tetragonal CdSnS2 (space group P4/mmm) was studied in hybrid DFT (HSE06), where its density of states N(E) averaged over approximately E_F ± 0.4 eV equals 0.122 states/eV per atom. trigonal Ca2In2S5 (space group P-3m1) ((0001)-plane biaxial strain: +0.8%) was studied in HSE06+D3 (remark: without LO-TO splitting), where its highest-frequency Γ mode without LO–TO splitting equals 422 cm⁻¹. Within DFT (PBEsol), monoclinic Ba4CoCuO6 (space group C2/m) is found to have a Poisson's ratio ν_H in the Hill approximation of 0.320, a polycrystalline longitudinal elastic wave velocity v_l of 4.524 km/s, an aggregate shear-wave velocity V_S of 2.326 km/s and a θ_D from elastic constants of 302.6 K. Within PBEsol+D3, tetragonal MgCaTe2 (space group P4/mmm) is found to have a Voigt–Reuss–Hill shear modulus of 29.94 GPa, a Young's modulus (Voigt–Reuss–Hill average) of 74.07 GPa, an elastic stiffness constant C11 of 84.74 GPa, an elastic stiffness constant C12 of 36.30 GPa, an elastic stiffness constant C13 of 18.64 GPa and an elastic stiffness constant C33 of 105.8 GPa. Within PBEsol+D3, orthorhombic CsRb3TeHI (space group Imm2) (+1.5% [100]/[010] shear strain) is found to have an E(ε) − E(0) of 0.188 meV/atom and a σ_shear of 0.100 GPa. Within DFT (PBEsol), Ru2Cu2Co (space group Immm) (on the lattice of Ru2Rh2Co) is found to have a net spin moment of 0.2 μ_B/atom. trigonal TlMgAlCl6 (space group P312) was studied in DFT-LDA, where its formation energy per atom equals -1.7 eV per atom. triclinic BeCdGeS3O (space group P1) ((010)-plane biaxial strain: -2%) was studied in MACE-MPA-0 (machine-learned potential), where its E(ε) − E(0) equals 4.949 meV/atom and its mean in-plane stress σ_∥ (positive = tensile) equals -2.108 GPa. orthorhombic HfTaN (space group Cmmm) was studied in r2SCAN+SOC, where its calculated energy band gap equals 0.0 eV. tetragonal Hf5Pd3 (space group P4/mmm) was studied in vdW-DF-cx, where its formation energy per atom equals -0.5 eV per atom. orthorhombic Ti2VMoN2 (space group Imm2) was studied in PET-OMAD-S (machine-learned potential) (remark: without LO-TO splitting), where its highest-frequency Γ mode without LO–TO splitting equals 692 cm⁻¹. Within HSEsol, trigonal TaWS2Se2 (space group P3m1) ((0001)-plane biaxial strain: +2%) is found to have a density of states N(E) averaged over approximately E_F ± 0.2 eV of 0.363 states/eV per atom. brownmillerite Sr2In2O5 (space group Ima2) (+2% uniaxial deformation along [001], cell otherwise fixed) was studied in DFT (PBEsol) (remark: doubtful), where its ε_∞ (isotropic average) equals 4.349 and its directionally averaged long-wavelength refractive index equals 2.085. Within PET-OMat-S (machine-learned potential), trigonal Zn2Al7 (space group P-31m) is found to have an elastic stiffness constant C44 of 19.04 GPa, a Poisson's ratio ν_H in the Hill approximation of 0.386, a polycrystalline longitudinal elastic wave velocity v_l of 5.191 km/s, an aggregate shear-wave velocity V_S of 2.240 km/s and a θ_D from elastic constants of 297.8 K. Within r2SCAN+SOC, tetragonal hafnium(IV) telluride (HfTe2) (space group I4/mmm) is found to have a calculated energy band gap of 0.0 eV. monoclinic Cd2Sn2S3Se (space group Cm) (using the Pb2Sn2S3Se cell parameters) was studied in HISS, where its calculated lowest direct band-gap energy E_dir equals 1.802 eV. Within DFT (r2SCAN), cubic plumbous oxide (PbO) (space group Fm-3m) (using the BaO cell parameters) is found to have a nearest-neighbor distance averaged over all atoms of 2.772 Å and a mean Pb-site bond distance (CN = 6) of 2.772 Å. Within PET-OMat-S (machine-learned potential), stannite-type Cu2HgSiTe4 (+0.8% axial strain in the [100] direction) (remark: without LO-TO splitting) is found to have a highest-frequency Γ mode without LO–TO splitting of 333 cm⁻¹. rhombohedral Ca2Rh3Cd (space group R-3m) (using the Ca2Rh3Zn cell parameters) was studied in hybrid DFT (HSE06), where its lowest optical phonon frequency at Γ (imaginary shown as negative) equals 66.89 cm⁻¹. In2BiO2 (space group Fmmm) was studied in hybrid DFT (HSE06), where its calculated energy band gap equals 0.0 eV. Within PBEsol+SOC, Cs2PdBr3Cl (space group Amm2) is found to have a calculated energy band gap of 1.4 eV. Within DFT (r2SCAN), orthorhombic VFeRhPt (space group Pmmm) (+0.5% axial strain in the [001] direction) (remark: doubtful) is found to have an average volume per atom of 14 Å³/atom. tetragonal Ta3Cr (space group P4/mmm) ((100)-plane biaxial strain: -2%) was studied in PET-OMat-S (machine-learned potential), where its E(ε) − E(0) equals 10.29 meV/atom and its mean in-plane stress σ_∥ (positive = tensile) equals -5.000 GPa. trigonal Ga2AlPAs2 (space group P3m1) was studied in evGW0@r2SCAN, where its calculated energy band gap equals 1.8 eV. Within DFT (PBEsol), monoclinic AuCuGa2TeSe3 (space group Cm) is found to have an aggregate shear-wave velocity V_S of 1.835 km/s and a θ_D from elastic constants of 212.6 K. Within PBEsol0, CuAgCdSiSe2Te2 (space group P1) is found to have a calculated energy band gap of 1.9 eV. Heusler TiCo2Ge ((110)-plane biaxial strain: +2%) was studied in PET-OMat-S (machine-learned potential), where its E(ε) − E(0) equals 9.508 meV/atom and its mean in-plane stress σ_∥ (positive = tensile) equals 5.848 GPa. Within DFT (PBEsol), B7N5As2 (space group I-4m2) (on the lattice of B7N5P2) is found to have a density of states N(E) averaged over approximately E_F ± 0.4 eV of 0.059 states/eV per atom. Within hybrid DFT (HSE06), rhombohedral LiMg3Ge8 (space group R-3m) is found to have a formation energy per atom of -0.1 eV per atom. monoclinic Ag2Al2S3Se (space group C2) was studied in MGGAC, where its m_e* equals 0.26 m_0. tetragonal Si5GeSn4 (space group I-4m2) was studied in hybrid DFT (HSE06), where its a equals 4.186 Å, its lattice constant c equals 29.59 Å, its density equals 4.406 g/cm³, its nearest-neighbor distance averaged over all atoms equals 2.552 Å, its shortest bond length from Si to its first coordination sphere equals 2.475 Å and its maximum distance from Si to its first-shell neighbors equals 2.589 Å. Ta2P3 (space group P-6m2) was studied in PET-MAD-S 1.6 (machine-learned potential), where its formation energy per atom equals -0.8 eV per atom.